Simulation summary

Compound & Space group & System & Theory & Remark & CBM depth below vacuum [eV] \\
\hline
Y2PdAs2 & P63mc & (11-20) surface, 8.5 Å film & HISS & doubtful: this k-mesh is coarse for a metal & 3.43 \\
AuBa$_2$O$_2$Br(11$\bar{2}$0) surface & R$\bar{3}$m & 6.4 Å slab & DFT-r2SCAN & - & 1.49 \\